Computed values

formula & space group & theory & result \\
\hline
CsMnFeCl6 & P312 & r2SCAN+U+rVV10 & average Bader charge of Cs 0.90 e; average Bader charge of Mn 1.46 e; average Bader charge of Fe 1.70 e; average Bader charge of Cl -0.68 e \\
MnTeSe₄ & #12 & r2SCAN+rVV10 & local magnetic moment on Mn 3.36 Bohr magnetons; local magnetic moment on Te 0.03 Bohr magnetons \\
Sc3PtGaAl2Ge2 & Amm2 & r2SCAN & ωp 3.11 eV; rms band velocity at the Fermi level 3.72 ×10⁵ m/s; ρ0λ product 20.6 ×10⁻¹⁶ Ω m²; min. plasma freq. 2.72 eV; largest intraband plasma frequency 3.42 eV; ρλ product along the best axis 17.3 ×10⁻¹⁶ Ω m² \\
NaAlPo₂ & #140 & r2SCAN+rVV10 & cell volume per atom 30.9 Å3/atom \\